With DFT-PBE, we obtain for Ni₂FeCr [Pmmm] (-1.6% (001) biaxial strain) a net spin moment of 0.0 μB per atom. With WC, we obtain for RuCo [P4/nmm] a net spin moment of 0.6 μB per atom. Calculations on Ni₈CaSi₃ [C2/c] with DFT-PBE yield a net spin moment of 0.0 μB per atom. With DFT-PBEsol, we obtain for SrFeSO2 [P4/mmm] a net spin moment of 0.7 μB per atom.